First-principles data

At the DFT (r2SCAN) level, an O atom (bonded to 1 In and 2 Ga; 3.40 Å from the defect) at interstitial H (charge -1; as a hydroxyl; nearest metals Ga at 2.3 Å, Ga at 2.5 Å, Ga at 2.6 Å, Ga at 2.7 Å and Ga at 2.9 Å) in amorphous In-Ga-O with In:Ga = 1:5 (remark: not checked against measurements; a learned potential made the glass; metals trap two of the electrons, and in HSE06 such forms are almost never as stable as charge +1; includes a lasting rearrangement of the glass; without the cell's charged background, about 0.2 eV higher per unit of positive charge; with the core hole its sign may differ) shows an O 1s binding energy shift in the initial-state approximation, relative to the O mean in the pristine film of -0.07 eV and an O 1s binding energy shift without final-state effects, relative to the same atom in the absence of the defect of 0.01 eV.
At the DFT (r2SCAN) level, an O atom (bonded to 2 Ga and 1 Zn; 3.08 Å from the defect) at an O vacancy (charge +2; the missing O was bonded to 2 Ga and 1 Zn; nearest metals Zn at 2.2 Å, Ga at 2.7 Å, Ga at 3.3 Å, Ga at 3.5 Å and Zn at 3.5 Å) in amorphous Ga-Zn oxide (Ga:Zn = 2:1) (remark: not checked against measurements; a learned potential made the glass; without the cell's charged background, about 0.2 eV higher per unit of positive charge; with the core hole its sign may differ) shows an O 1s binding energy shift in the initial-state approximation, relative to the O mean in the pristine film of 0.32 eV and an O 1s binding energy shift without final-state effects, relative to the same atom in the absence of the defect of 0.20 eV.
At the DFT (r2SCAN) level, an O atom (bonded to 4 In; 3.17 Å from the defect) at an O vacancy holding two H (charge +2; as one H on metal and a hydroxyl; the missing O was bonded to 3 In; nearest metals In at 2.0 Å, In at 2.1 Å, In at 2.3 Å, Zn at 3.4 Å and In at 3.6 Å) in amorphous In-Zn-O with In:Zn = 5:1 (remark: not checked against measurements; a learned potential made the glass; without the cell's charged background, about 0.2 eV higher per unit of positive charge; with the core hole its sign may differ) shows an O 1s binding energy shift in the initial-state approximation, relative to the O mean in the pristine film of 0.28 eV and an O 1s binding energy shift without final-state effects, relative to the same atom in the absence of the defect of 0.27 eV.
At the DFT (r2SCAN) level, an O atom (bonded to 3 Ga; 3.49 Å from the defect) at interstitial H (charge +1; as a hydroxyl; nearest metals Ga at 2.3 Å, Zn at 2.4 Å, Zn at 2.4 Å, Ga at 2.7 Å and Zn at 2.7 Å) in In-Ga-Zn oxide (amorphous, 1:3:2 metal atomic ratio) (remark: not checked against measurements; a learned potential made the glass; without the cell's charged background, about 0.2 eV higher per unit of positive charge; with the core hole its sign may differ) shows an O 1s binding energy shift in the initial-state approximation, relative to the O mean in the pristine film of 0.27 eV and an O 1s binding energy shift without final-state effects, relative to the same atom in the absence of the defect of 0.04 eV.
At the DFT (r2SCAN) level, an O atom (neighbours Ga at 1.87 Å (which has 4 O), Ga at 1.96 Å (5 O), Ga at 2.00 Å (4 O), Ga at 2.25 Å (5 O); 2.92 Å from the defect) at an O vacancy (charge +2; the missing O was bonded to 3 Ga; nearest metals Ga at 2.3 Å, Ga at 2.3 Å, Ga at 2.9 Å, Ga at 3.0 Å and Zn at 3.3 Å) in amorphous Ga-Zn-O with Ga:Zn = 5:1 (remark: not checked against measurements; a learned potential made the glass; includes a lasting rearrangement of the glass; without the cell's charged background, about 0.2 eV higher per unit of positive charge; with the core hole its sign may differ) shows an O 1s binding energy shift in the initial-state approximation, relative to the O mean in the pristine film of 0.94 eV and an O 1s binding energy shift without final-state effects, relative to the same atom in the absence of the defect of 0.83 eV.
According to DFT (r2SCAN), an O atom (bonded to 3 In and 1 Zn; 1.84 Å from the defect) at interstitial H (charge -1; as a hydroxyl; nearest metals Zn at 2.5 Å, Zn at 2.7 Å, In at 2.8 Å, In at 2.8 Å and In at 3.0 Å) in amorphous In-Zn-O with In:Zn = 1:1 (remark: not checked against measurements; a learned potential made the glass; it may ionize in a larger cell; metals trap two of the electrons, and in HSE06 such forms are almost never as stable as charge +1; without the cell's charged background, about 0.2 eV higher per unit of positive charge; with the core hole its sign may differ) has an O 1s binding energy shift in the initial-state approximation, relative to the O mean in the pristine film of -0.20 eV and an O 1s binding energy shift without final-state effects, relative to the same atom in the absence of the defect of 0.14 eV.
According to DFT (r2SCAN), an O atom (bonded to 1 In and 2 Ga; 2.97 Å from the defect) at interstitial H (charge -1; as H on metal; nearest metals In at 1.9 Å, In at 1.9 Å, Ga at 3.2 Å, Ga at 3.3 Å and Ga at 3.3 Å) in In-Ga-Zn oxide (amorphous, 3:1:1 metal atomic ratio) (remark: not checked against measurements; a learned potential made the glass; usually not the lowest form at this charge; without the cell's charged background, about 0.2 eV higher per unit of positive charge; with the core hole its sign may differ) has an O 1s binding energy shift in the initial-state approximation, relative to the O mean in the pristine film of -0.23 eV and an O 1s binding energy shift without final-state effects, relative to the same atom in the absence of the defect of 0.11 eV.
According to DFT (r2SCAN), an O atom (bonded to 1 In, 1 Ga and 1 Zn; 3.89 Å from the defect) at an O vacancy (charge 0; the missing O was bonded to 2 In and 2 Ga; nearest metals In at 1.9 Å, Ga at 2.1 Å, Ga at 2.2 Å, In at 2.4 Å and Zn at 2.9 Å) in In-Ga-Zn oxide (amorphous, 2:1:2 metal atomic ratio) (remark: not checked against measurements; a learned potential made the glass; it may ionize in a larger cell; with the core hole its sign may differ) has an O 1s binding energy shift in the initial-state approximation, relative to the O mean in the pristine film of 0.07 eV and an O 1s binding energy shift without final-state effects, relative to the same atom in the absence of the defect of 0.12 eV.
According to DFT (r2SCAN), an O atom (bonded to 2 Ga and 1 Zn; 3.73 Å from the defect) at an O vacancy holding two H (charge 0; as two H on metals; the missing O was bonded to 4 Zn; nearest metals Zn at 1.6 Å, Zn at 1.8 Å, Zn at 2.3 Å, Zn at 2.6 Å and Zn at 3.4 Å) in amorphous Ga-Zn-O with Ga:Zn = 1:2 (remark: not checked against measurements; a learned potential made the glass; with the core hole its sign may differ) has an O 1s binding energy shift in the initial-state approximation, relative to the O mean in the pristine film of 0.07 eV and an O 1s binding energy shift without final-state effects, relative to the same atom in the absence of the defect of 0.22 eV.
At the DFT (r2SCAN) level, an O atom (bonded to 4 Zn; 2.97 Å from the defect) at an O vacancy holding one H (charge -1; as H on metal; the missing O was bonded to 2 In and 2 Zn; nearest metals Zn at 1.9 Å, In at 2.1 Å, Zn at 2.4 Å, In at 2.5 Å and Zn at 2.9 Å) in amorphous In-Zn-O with In:Zn = 1:2 (remark: not checked against measurements; a learned potential made the glass; it may ionize in a larger cell; metals trap two of the electrons, and in HSE06 such forms are almost never as stable as charge +1; includes a lasting rearrangement of the glass; without the cell's charged background, about 0.2 eV higher per unit of positive charge; with the core hole its sign may differ) shows an O 1s binding energy shift in the initial-state approximation, relative to the O mean in the pristine film of -0.08 eV and an O 1s binding energy shift without final-state effects, relative to the same atom in the absence of the defect of 0.21 eV.
According to DFT (r2SCAN), an O atom (bonded to 5 Zn; to 4 Zn without the defect; 2.53 Å from the defect) at an O vacancy with one H 2.2 Å away (charge -1; as H on metal; the missing O was bonded to 1 In and 3 Zn; the metals nearest to the vacant site are Zn at 1.6 Å, In at 1.9 Å, Zn at 2.1 Å, Zn at 2.2 Å and Zn at 3.2 Å) in amorphous In-Zn-O with In:Zn = 1:3 (remark: not checked against measurements; a learned potential made the glass; the structure isn't a minimum in HSE06; it may ionize in a larger cell; metals trap two of the electrons, and in HSE06 such forms are almost never as stable as charge +1; without the cell's charged background, about 0.2 eV higher per unit of positive charge; with the core hole its sign may differ) has an O 1s binding energy shift in the initial-state approximation, relative to the O mean in the pristine film of 0.39 eV and an O 1s binding energy shift without final-state effects, relative to the same atom in the absence of the defect of 0.22 eV.
According to DFT (r2SCAN), an O atom (bonded to 2 Ga and 2 Zn; to 2 Ga and 1 Zn without the defect; 3.68 Å from the defect) at an O vacancy holding one H (charge -1; as H on metal; the missing O was bonded to 1 Ga and 3 Zn; nearest metals Ga at 1.6 Å, Zn at 1.8 Å, Zn at 2.1 Å, Zn at 2.7 Å and Ga at 3.2 Å) in amorphous Ga-Zn-O with Ga:Zn = 1:5 (remark: not checked against measurements; a learned potential made the glass; metals trap two of the electrons, and in HSE06 such forms are almost never as stable as charge +1; without the cell's charged background, about 0.2 eV higher per unit of positive charge; with the core hole its sign may differ) has an O 1s binding energy shift in the initial-state approximation, relative to the O mean in the pristine film of 0.78 eV and an O 1s binding energy shift without final-state effects, relative to the same atom in the absence of the defect of 0.15 eV.
At the DFT (r2SCAN) level, an O atom (bonded to 3 In and 1 Zn; 3.62 Å from the defect) at interstitial H (charge -1; as a hydroxyl; nearest metals Ga at 2.3 Å, In at 2.6 Å, In at 2.8 Å, In at 2.8 Å and Ga at 3.0 Å) in In-Ga-Zn oxide (amorphous, 3:1:2 metal atomic ratio) (remark: not checked against measurements; a learned potential made the glass; it may ionize in a larger cell; metals trap two of the electrons, and in HSE06 such forms are almost never as stable as charge +1; without the cell's charged background, about 0.2 eV higher per unit of positive charge; with the core hole its sign may differ) shows an O 1s binding energy shift in the initial-state approximation, relative to the O mean in the pristine film of -0.23 eV and an O 1s binding energy shift without final-state effects, relative to the same atom in the absence of the defect of 0.15 eV.
According to DFT (r2SCAN), an O atom (bonded to 2 In and 2 Zn; 2.85 Å from the defect) at an O vacancy holding one H (charge +1; as H on metal; the missing O was bonded to 1 In and 2 Zn; nearest metals Zn at 1.9 Å, In at 1.9 Å, Zn at 2.4 Å, In at 3.4 Å and In at 3.5 Å) in amorphous In-Zn-O with In:Zn = 2:1 (remark: not checked against measurements; a learned potential made the glass; without the cell's charged background, about 0.2 eV higher per unit of positive charge; with the core hole its sign may differ) has an O 1s binding energy shift in the initial-state approximation, relative to the O mean in the pristine film of 0.11 eV and an O 1s binding energy shift without final-state effects, relative to the same atom in the absence of the defect of 0.16 eV.
According to DFT (r2SCAN), an O atom (bonded to 1 In, 1 Ga and 2 Zn; 2.51 Å from the defect) at interstitial H (charge -1; as H on metal; nearest metals In at 1.8 Å, Ga at 2.2 Å, Zn at 2.6 Å, Zn at 2.7 Å and Ga at 2.9 Å) in In-Ga-Zn oxide (amorphous, 5:1:6 metal atomic ratio) (remark: not checked against measurements; a learned potential made the glass; usually not the lowest form at this charge; without the cell's charged background, about 0.2 eV higher per unit of positive charge; with the core hole its sign may differ) has an O 1s binding energy shift in the initial-state approximation, relative to the O mean in the pristine film of 0.02 eV and an O 1s binding energy shift without final-state effects, relative to the same atom in the absence of the defect of -0.11 eV.
At the DFT (r2SCAN) level, an O atom (bonded to 1 In and 2 Ga; 3.91 Å from the defect) at an O vacancy (charge +2; the missing O was bonded to 2 Ga and 1 Zn; nearest metals Ga at 2.1 Å, Ga at 2.4 Å, Ga at 2.8 Å, Ga at 3.0 Å and Zn at 3.2 Å) in amorphous In-Ga-Zn oxide (In:Ga:Zn = 1:4:1) (remark: not checked against measurements; a learned potential made the glass; without the cell's charged background, about 0.2 eV higher per unit of positive charge; with the core hole its sign may differ) shows an O 1s binding energy shift in the initial-state approximation, relative to the O mean in the pristine film of -0.27 eV and an O 1s binding energy shift without final-state effects, relative to the same atom in the absence of the defect of 0.43 eV.
At the DFT (r2SCAN) level, an O atom (bonded to 4 In; 3.15 Å from the defect) at interstitial H (charge -1; as H on metal; nearest metals Ga at 1.5 Å, In at 2.3 Å, Ga at 3.4 Å, Ga at 3.7 Å and Zn at 3.8 Å) in In-Ga-Zn oxide (amorphous, 3:2:1 metal atomic ratio) (remark: not checked against measurements; a learned potential made the glass; usually not the lowest form at this charge; includes a lasting rearrangement of the glass; without the cell's charged background, about 0.2 eV higher per unit of positive charge; with the core hole its sign may differ) shows an O 1s binding energy shift in the initial-state approximation, relative to the O mean in the pristine film of 0.24 eV and an O 1s binding energy shift without final-state effects, relative to the same atom in the absence of the defect of -0.04 eV.
According to DFT (r2SCAN), an O atom (bonded to 1 Ga and 2 Zn; 3.84 Å from the defect) at an O vacancy (charge 0; the missing O was bonded to 2 Ga and 1 Zn; nearest metals Ga at 1.6 Å, Ga at 1.7 Å, Zn at 2.7 Å, Ga at 3.4 Å and Zn at 3.5 Å) in In-Ga-Zn oxide (amorphous, 2:3:1 metal atomic ratio) (remark: not checked against measurements; a learned potential made the glass; with the core hole its sign may differ) has an O 1s binding energy shift in the initial-state approximation, relative to the O mean in the pristine film of -0.59 eV and an O 1s binding energy shift without final-state effects, relative to the same atom in the absence of the defect of -0.11 eV.
At the DFT (r2SCAN) level, an O atom (bonded to 1 In, 1 Ga and 2 Zn; 3.23 Å from the defect) at interstitial H (charge -1; as a hydroxyl; nearest metals Zn at 2.4 Å, Ga at 2.5 Å, Ga at 2.5 Å, Ga at 2.6 Å and Zn at 3.3 Å) in In-Ga-Zn oxide (amorphous, 2:1:3 metal atomic ratio) (remark: not checked against measurements; a learned potential made the glass; metals trap two of the electrons, and in HSE06 such forms are almost never as stable as charge +1; includes a lasting rearrangement of the glass; without the cell's charged background, about 0.2 eV higher per unit of positive charge; with the core hole its sign may differ) shows an O 1s binding energy shift in the initial-state approximation, relative to the O mean in the pristine film of 0.07 eV and an O 1s binding energy shift without final-state effects, relative to the same atom in the absence of the defect of -0.04 eV.
According to DFT (r2SCAN), an O atom (bonded to 4 Zn; 2.92 Å from the defect) at an O vacancy holding one H (charge -1; as H on metal; the missing O was bonded to 1 In and 3 Zn; nearest metals Zn at 1.8 Å, Zn at 2.0 Å, Zn at 2.2 Å, In at 2.7 Å and Zn at 3.0 Å) in amorphous In-Zn oxide (In:Zn = 1:5) (remark: not checked against measurements; a learned potential made the glass; it may ionize in a larger cell; metals trap two of the electrons, and in HSE06 such forms are almost never as stable as charge +1; includes a lasting rearrangement of the glass; without the cell's charged background, about 0.2 eV higher per unit of positive charge; with the core hole its sign may differ) has an O 1s binding energy shift in the initial-state approximation, relative to the O mean in the pristine film of -0.12 eV and an O 1s binding energy shift without final-state effects, relative to the same atom in the absence of the defect of 0.05 eV.
At the DFT (r2SCAN) level, an O atom (bonded to 1 In and 2 Ga; 3.85 Å from the defect) at an O vacancy holding two H (charge 0; as two H on metals; the missing O was bonded to 4 In; nearest metals In at 2.2 Å, In at 2.2 Å, In at 2.3 Å, In at 2.4 Å and Ga at 3.7 Å) in amorphous In-Ga-O with In:Ga = 2:1 (remark: not checked against measurements; a learned potential made the glass; with the core hole its sign may differ) shows an O 1s binding energy shift in the initial-state approximation, relative to the O mean in the pristine film of -0.19 eV and an O 1s binding energy shift without final-state effects, relative to the same atom in the absence of the defect of 0.05 eV.
At the DFT (r2SCAN) level, an O atom (bonded to 1 Ga and 2 Zn; 3.16 Å from the defect) at an O vacancy holding one H (charge +1; as H on metal; the missing O was bonded to 1 Ga and 3 Zn; nearest metals Zn at 2.0 Å, Zn at 2.0 Å, Ga at 2.1 Å, Zn at 2.1 Å and Ga at 3.2 Å) in amorphous Ga-Zn-O with Ga:Zn = 1:1 (remark: not checked against measurements; a learned potential made the glass; without the cell's charged background, about 0.2 eV higher per unit of positive charge; with the core hole its sign may differ) shows an O 1s binding energy shift in the initial-state approximation, relative to the O mean in the pristine film of -0.35 eV and an O 1s binding energy shift without final-state effects, relative to the same atom in the absence of the defect of 0.05 eV.
At the DFT (r2SCAN) level, an O atom (bonded to 2 Ga and 1 Zn; 2.87 Å from the defect) at interstitial H (charge -1; as H on metal; nearest metals In at 1.8 Å, In at 2.2 Å, Zn at 2.4 Å, Ga at 3.1 Å and Ga at 3.3 Å) in amorphous InGaZnO4 (remark: not checked against measurements; a learned potential made the glass; usually not the lowest form at this charge; includes a lasting rearrangement of the glass; without the cell's charged background, about 0.2 eV higher per unit of positive charge; with the core hole its sign may differ) shows an O 1s binding energy shift in the initial-state approximation, relative to the O mean in the pristine film of 0.49 eV and an O 1s binding energy shift without final-state effects, relative to the same atom in the absence of the defect of 0.21 eV.
At the DFT (r2SCAN) level, an O atom (bonded to 2 In and 1 Ga; 3.26 Å from the defect) (the higher in shift of 2 such) at two interstitial H from a split H2 (charge 0; as one H on metal and a hydroxyl; the metals nearest to either H are In at 1.9 Å, In at 2.4 Å, Ga at 2.4 Å, In at 2.5 Å and In at 2.9 Å) in amorphous In-Ga oxide (In:Ga = 3:1) (remark: not checked against measurements; a learned potential made the glass; with the core hole its sign may differ) shows an O 1s binding energy shift in the initial-state approximation, relative to the O mean in the pristine film of 0.29 eV and an O 1s binding energy shift without final-state effects, relative to the same atom in the absence of the defect of 0.07 eV.